When an intermediate of the gas-phase silylation Rh(MeCp)(chd) + SiH4 → Rh(SiH3)(chd) + MeCpH (singlet, whose only reacting bonds are the old Rh-C and the new Rh-Si, off the path; MeCpH: 1-methylcyclopentadiene, chd: 1,3-cyclohexadiene) is calculated with PW6B95-D3(BJ)//ωB97X-D3(BJ) (remark: not checked against measurements), the ΔH(298 K) relative to separated reactants is -9.1 kJ/mol.